Computed values

Q: What does DFT-r2SCAN give for a free-standing 2D crystal of Sb₂Se₃?
A: The CBM depth below vacuum is 4.75 eV.

Q: What does PW91 give for a free-standing 2D crystal of In₂BiSbTe₆ (remark: doubtful)?
A: The CBM depth below vacuum is 5.14 eV.

Q: What does HSE06@PBE give for the (10-10) surface of Cs5RbCl6 in P-3m1 (12.6 Å film)?
A: The CBM depth below vacuum is 1.92 eV.

Task: estimate the DFT-HSE06 result for a (112̄0)-oriented Na₃Cl₂Br surface in P6̄m2 (8.0 Å thick film).
Answer: CBM depth below vacuum 2.06 eV

Q: What does DFT-PBEsol give for a (112̄0)-oriented InGaO₃ surface in R3c (10.5 Å thick film)?
A: The CBM depth below vacuum is 5.63 eV.

Task: estimate the r2SCAN+D3(BJ) result for a (100)-oriented La₄N₂S₃ surface in Pnnm (13.6 Å thick film).
Answer: CBM depth below vacuum 2.29 eV

Q: What does DFT-PBEsol give for a (112̄0)-oriented AlGaAsSb surface in P3m1 (4.2 Å thick film)?
A: The CBM depth below vacuum is 3.79 eV.

Task: estimate the DFT-PBEsol result for a (100)-oriented HfO₂ surface in Pca2₁ (10.4 Å thick film).
Answer: CBM depth below vacuum 3.08 eV
Experiment gives HfO2 (phase not stated) an electron affinity of 2.5 eV.

Task: estimate the DFT (LDA) result for a free-standing 2D crystal of GaInSeTe in P3m1 (1L) (remark: doubtful).
Answer: CBM depth below vacuum 3.82 eV

Q: What does PBE+D3(BJ) give for a free-standing 2D crystal of 3R-MoSe₂ in R3m (number of layers: 2) (remark: doubtful)?
A: The CBM depth below vacuum is 3.95 eV.

Q: What does DFT-HSE06 give for a (101̄0)-oriented Al₆As₅P surface in P31m (6.0 Å thick film)?
A: The CBM depth below vacuum is 4.28 eV.

Q: What does revPBE+D3(BJ) give for the (110) surface of rutile GeO2 in P42/mnm (15.7 Å film)?
A: The CBM depth below vacuum is 6.13 eV.

Task: estimate the rev-vdW-DF2 result for the (100) surface of BaAl2Te4 in I422 (8.5 Å film).
Answer: CBM depth below vacuum 3.51 eV

Q: What does rev-vdW-DF2 give for the (001) surface of ScAlN2 in I41/amd (8.4 Å film)?
A: The CBM depth below vacuum is 2.67 eV.

Task: estimate the PBE+D3(BJ) result for a sheet of Bi2Te2Se in R-3m (2 layers).
Answer: CBM depth below vacuum 4.58 eV

Q: What does DFT-r2SCAN give for the (110) surface of AlN in F-43m (7.7 Å film)?
A: The CBM depth below vacuum is 2.90 eV.
When AlN (phase not stated) is measured, the electron affinity is 1.9 eV (clean surface, approximate).